Crystal	Symmetry	System	Functional	Result
HgZn2Te3	Cc	-	r²SCAN	hole effective mass (harmonic mean over directions) 0.162 m0
Sr2HfPtO6	Fm-3m	pressure: 10 GPa	LDA	calculated VBM–CBM gap 2.14 eV